crystal; space group; system; theory; remark; ¹⁷O Fermi contact term [MHz]; anisotropic ¹⁷O hyperfine coupling constant b (A∥ = a + 2b) [MHz]
monoclinic ZrO2; P21/c; Te on O's site, charge +1, spin 1/2, on the O site with 3 Zr at a mean 2.09 Å, about C1 symmetry, nucleus: O with 4 Zr at 2.09 to 2.38 Å, 2.87 Å from the atom with the most spin; r²SCAN on HSE06 geometries; "this charge is never the stable one; in a test radical the isotropic part was over 25% off the all-electron value"; -9.02; -1.99
HfO2; Pca21; Ta on Hf's site next to Zr on Hf's site, charge -1, spin 1, about C1 symmetry, nucleus: O with 1 Hf at 2.01 Å, 1 Zr at 2.08 Å and 1 Ta at 2.16 Å, 2.16 Å from the atom with the most spin; r²SCAN on HSE06 geometries; "the electron may be partly the host's own; in a test radical the isotropic part was over 25% off the all-electron value"; -2.16; 1.11